DFT results

- orthorhombic Y2AlSi2(100) slab [#71], 6.1 Å film: PW91 (remark: doubtful) electronic density of states near the Fermi level (within about 0.2 eV) 0.698 states/eV per atom
- tetragonal PtAu(101) slab [#123], 6.4 Å film: PBE electronic density of states near the Fermi level (within about 0.2 eV) 1.127 states/eV per atom
- ZrGa2-type TiAl2(010) slab, 6.0 Å film: LDA electronic density of states near the Fermi level (within about 0.2 eV) 0.433 states/eV per atom
- Ta [Im-3m], (001) surface, 6.6 Å film: PBEsol electronic density of states near the Fermi level (within about 0.2 eV) 1.278 states/eV per atom
- hcp elemental manganese(0001) slab [#194], 12.0 Å film: PBE (remark: doubtful) electronic density of states near the Fermi level (within about 0.2 eV) 1.162 states/eV per atom
- trigonal Au3Mg2(0001) slab [#164], 16.8 Å film: r2SCAN (remark: doubtful) electronic density of states near the Fermi level (within about 0.2 eV) 0.357 states/eV per atom
- tetragonal MoGeSi(110) slab [#107], 7.0 Å film: revPBE electronic density of states near the Fermi level (within about 0.2 eV) 0.704 states/eV per atom
- hcp Hf [P63/mmc], (10-10) surface, 5.5 Å film: PBE electronic density of states near the Fermi level (within about 0.2 eV) 1.480 states/eV per atom